With AM05, we obtain for tetragonal AgBS2 [I-42d] a hole mass (harmonic mean over directions) of 0.768 m_e.

Calculations on rhombohedral Ga6AlP5As2 [R3m] with r²SCAN yield a hole mass (harmonic mean over directions) of 0.252 m_e.

With LDA, we obtain for La2PbSnO6 [R-3] a hole mass (harmonic mean over directions) of 1.675 m_e, a shear modulus (Hill average) of 41.64 GPa, a Young's modulus (Hill average) of 109.8 GPa, an elastic constant C11 of 216.8 GPa and an elastic constant C12 of 117.2 GPa.

With mBEEF, we obtain for K2AcSbSe4 [P2/m] a hole mass (harmonic mean over directions) of 0.990 m_e.

With r²SCAN, we obtain for trigonal KInMoWO8 [P3m1] (remark: doubtful) a hole mass (harmonic mean over directions) of 2.831 m_e.

With HSE06, we obtain for WSe3 [Pbcm] a hole mass (harmonic mean over directions) of 0.863 m_e and a highest zone-centre vibration of the computed cell of 364.3 cm⁻¹.

With LDA, we obtain for ScGe2NbO8 [I-4m2] a hole mass (harmonic mean over directions) of 2.576 m_e.

Calculations on triclinic K2I3Cl [P-1] with MS0 (remark: doubtful) yield a hole mass (harmonic mean over directions) of 0.693 m_e.

Calculations on BaSrMg2SeS3 [Pmm2] with LDA yield a hole mass (harmonic mean over directions) of 0.498 m_e and an energy of mixing from Ba2Mg2SeS3 and Sr2Mg2SeS3 in the Pmm2 structure of 11.54 meV/atom.

Calculations on triclinic KSnAlF6 [P1] with SG4 (remark: doubtful) yield a hole mass (harmonic mean over directions) of 2.149 m_e.

Calculations on triclinic AuSeCl [P-1] with rVV10 (remark: doubtful) yield a hole mass (harmonic mean over directions) of 1.677 m_e.

With r²SCAN, we obtain for cubic Cs2RbIrO6 [Fm-3m] (remark: doubtful) a hole mass (harmonic mean over directions) of 6.162 m_e.

With mBJ, we obtain for orthorhombic Mg3HgO4 [Pmmm] a hole mass (harmonic mean over directions) of 1.118 m_e.

Calculations on orthorhombic Al6P3As2Sb [Pmm2] with PBEsol (remark: doubtful) yield a hole mass (harmonic mean over directions) of 0.373 m_e.

Calculations on orthorhombic K2O [Pnma] with LDA yield a hole mass (harmonic mean over directions) of 3.064 m_e.

Calculations on orthorhombic HgZn4Se3Te2 [Imm2] with MVS (remark: doubtful) yield a hole mass (harmonic mean over directions) of 0.367 m_e.

With MS1, we obtain for monoclinic ZnN6 [C2] a hole mass (harmonic mean over directions) of 1.735 m_e.

With vdW-DF3-opt2, we obtain for PbCdSTe [P3m1] a hole mass (harmonic mean over directions) of 0.402 m_e.

With mBJ, we obtain for orthorhombic In4AlP5 [Imm2] a hole mass (harmonic mean over directions) of 0.312 m_e.

Calculations on Pb2ZrHfO6 [R3m] with PBEsol yield a hole mass (harmonic mean over directions) of 0.872 m_e, a shear modulus (Hill average) of 58.79 GPa, a Young's modulus (Hill average) of 154.0 GPa, an elastic constant C11 of 242.2 GPa and an elastic constant C12 of 105.5 GPa.

With r²SCAN, we obtain for tetragonal CuHg2AlTe4 [I-42m] a hole mass (harmonic mean over directions) of 0.115 m_e.

Calculations on tetragonal KCd2InTe4 [I-42m] with MS1 yield a hole mass (harmonic mean over directions) of 0.387 m_e.

Calculations on monoclinic Pb6SeTe5 [C2/m] with PBEsol (remark: doubtful) yield a hole mass (harmonic mean over directions) of 0.103 m_e.

Calculations on NaGaGeO4 [I-4] with PBEsol yield a hole mass (harmonic mean over directions) of 2.677 m_e, a shear modulus (Hill average) of 23.10 GPa, a Young's modulus (Hill average) of 59.65 GPa, an elastic constant C11 of 90.81 GPa and an elastic constant C12 of 32.64 GPa.

Calculations on orthorhombic Cs2InAs [Amm2] with PBEsol (remark: doubtful: the gap is so narrow that the bands may be inverted) yield a hole mass (harmonic mean over directions) of 0.832 m_e.

With mTASK, we obtain for tetragonal CaSiN2 [I-42d] (remark: doubtful) a hole mass (harmonic mean over directions) of 1.311 m_e.

With r²SCAN+D3(BJ)-ATM, we obtain for Bi2OSe2 [Cmc21] a hole mass (harmonic mean over directions) of 0.661 m_e.

With rSCAN, we obtain for orthorhombic Li2PbSSe2 [Cmc21] a hole mass (harmonic mean over directions) of 0.914 m_e.

Calculations on orthorhombic K4SiGeAs4 [I222] with r²SCAN+D3(BJ) yield a hole mass (harmonic mean over directions) of 1.015 m_e.

Calculations on rhombohedral Zn2InGa3O8 [R-3m] with r²SCAN+D3(BJ)-ATM (remark: doubtful) yield a hole mass (harmonic mean over directions) of 2.745 m_e.

With MGGAC, we obtain for tetragonal ZnIn2SnP4 [I-42m] a hole mass (harmonic mean over directions) of 0.248 m_e.

Calculations on rhombohedral CsOsF6 [R-3m] with PBEsol (remark: doubtful) yield a hole mass (harmonic mean over directions) of 9.200 m_e.